Computed values

| formula | system | functional | remark | segregation energy from its most stable site in bulk Al (negative if bound) (most stable site) [eV] |
|---|---|---|---|---|
| Ti at the Σ11 (113)[1-10] STGB of Al (fcc) | 1.08 solute atoms per nm² | DFT-PBEsol | the same calculation in r2SCAN missed its lab check | -0.06 |